Calculated properties

DFT-r2SCAN gives a neutral interstitial lithium atom (Liᵢ) in InB₄Sb₅ [Cm, no. 8] (supercell size: 30 atoms) a DOS within ~0.4 eV of E_F of 0.184 states/eV per atom. r2SCAN+SOC gives neutral antisite scandium on the rhodium sublattice (Sc_Rh) (next to 6 Ga, 6 Rh and 2 Sc) in intermetallic ScRh₄Ga₃ [Pmmm, no. 47] (supercell size: 32 atoms) a DOS within ~0.4 eV of E_F of 0.352 states/eV per atom. DFT-HSE06 predicts that molybdenum incorporated on the gold sublattice (Mo_Au) in intermetallic AuIn₂ [Fm3̄m, no. 225] (site fraction 1/8) has a DOS within ~0.4 eV of E_F of 0.337 states/eV per atom. DFT-PBEsol gives a neutral Al-on-Ga antisite (site 1 of 2) in Ir4Ga3Al [P4/mmm] (32-atom cell) a DOS within ~0.4 eV of E_F of 0.316 states/eV per atom. DFT-r2SCAN gives neutral antisite iridium on the germanium sublattice (Ir_Ge) (5-fold site) in iridium germanide (Ir₅Ge₇) [I4mm, no. 107] (supercell size: 36 atoms) a DOS within ~0.4 eV of E_F of 0.405 states/eV per atom. DFT (LDA) gives WSnS₃Se [Imm2, no. 44] a DOS within ~0.4 eV of E_F of 0.406 states/eV per atom. DFT-HSE06 predicts that vanadium incorporated on the hafnium sublattice in hafnium tantalum boride (HfTaB₄) [P6/mmm, no. 191] (site fraction 1/4) has a DOS within ~0.4 eV of E_F of 0.193 states/eV per atom, a spin polarisation in the vicinity of the Fermi level of 4.64 %, a total spin magnetic moment of the cell of 1.939 μB and a highest spin magnetic moment among all atomic sites of 1.686 μB. DFT-HSE06 gives a neutral indium self-interstitial (Inᵢ) in intermetallic Au₉AgIn₂ [P4/mmm, no. 123] (supercell size: 24 atoms) a DOS within ~0.4 eV of E_F of 0.267 states/eV per atom. BEEF-vdW gives HfPtSe₂Te₂ [P3̄m1, no. 164] a DOS within ~0.4 eV of E_F of 0.209 states/eV per atom. HISS gives Ta substituting for Zr in rock-salt ZrN [Fm-3m] (1 in 27) a DOS within ~0.4 eV of E_F of 0.266 states/eV per atom. r2SCAN+rVV10 gives HfAuAg [P4/nmm] a DOS within ~0.4 eV of E_F of 0.378 states/eV per atom. HSE12s gives La5Ga2 [Ibam] a DOS within ~0.4 eV of E_F of 0.925 states/eV per atom. DFT-HSE06 gives a neutral Si vacancy in TiSi [Cmmm] (32-atom cell) a DOS within ~0.4 eV of E_F of 0.457 states/eV per atom. DFT-PBEsol predicts that Cd substituting for Al (site 3 of 3) in Sc6InAl5 [C2/m] (1 in 10) has a DOS within ~0.4 eV of E_F of 0.558 states/eV per atom. DFT-HSE06 predicts that a neutral missing copper atom (V_Cu) (7-fold site) in intermetallic ScCu₉Al₂ [C2/m, no. 12] (supercell size: 36 atoms) (remark: doubtful: a label or description may not fit the structure that was computed) has a DOS within ~0.4 eV of E_F of 0.346 states/eV per atom. r2SCAN+rVV10 gives neutral antisite cobalt on the aluminum sublattice (Co_Al) in intermetallic MnCo₂Al [P4/mmm, no. 123] (supercell size: 32 atoms) a DOS within ~0.4 eV of E_F of 0.596 states/eV per atom, a spin polarisation in the vicinity of the Fermi level of 20.05 %, a total spin magnetic moment of the cell of 38.4 μB and a highest spin magnetic moment among all atomic sites of 3.043 μB. optB86b-vdW predicts that beryllium incorporated on the gold sublattice (Be_Au) in L12-ordered Au₃Cu (site fraction 1/24) has a DOS within ~0.4 eV of E_F of 0.308 states/eV per atom. AM05 gives cobalt palladium arsenide (CoPdAs₆) [C2/m, no. 12] (remark: doubtful) a DOS within ~0.4 eV of E_F of 0.383 states/eV per atom. HISS predicts that silicon incorporated on the germanium sublattice (Si_Ge) in nickel germanide (Ni₅Ge₃) [P6₃/mcm, no. 193] (site fraction 1/12) has a DOS within ~0.4 eV of E_F of 0.227 states/eV per atom. rVV10 predicts that a neutral missing sulfur atom (V_S) (site 3 of 7) in TiMo₃S₇Se [Pm, no. 6] (supercell size: 24 atoms) has a DOS within ~0.4 eV of E_F of 0.261 states/eV per atom. DFT-HSE06 predicts that a neutral interstitial oxygen atom (Oᵢ) in intermetallic NiCu₃ [C2/m, no. 12] (supercell size: 32 atoms) has a DOS within ~0.4 eV of E_F of 0.259 states/eV per atom. DFT (LDA) predicts that Mn2Ni4Au2N [I4/mmm] (remark: not the ground state) has a DOS within ~0.4 eV of E_F of 0.759 states/eV per atom, a spin polarisation in the vicinity of the Fermi level of -23.92 % and a highest spin magnetic moment among all atomic sites of 3.054 μB. DFT-HSE06 gives Hf₂MnIr₂PtAl₂ [P4̄m2, no. 115] a DOS within ~0.4 eV of E_F of 0.193 states/eV per atom. DFT-PBEsol gives HfCu2 [P6/mmm] a DOS within ~0.4 eV of E_F of 0.526 states/eV per atom.